Crystal & Space group & System & Functional & Net spin on all the As atoms [electrons] & Net spin on all the Ga atoms [electrons] & Net spin on all the V atoms [electrons] \\
\hline
zinc-blende GaAs & F-43m & vanadium (V, which isn't a vacancy) on Ga's site, charge -1, spin 3/2, about C3v symmetry & PBEsol on HSE06 geometries & 0.15 & 0.34 & 2.50 \\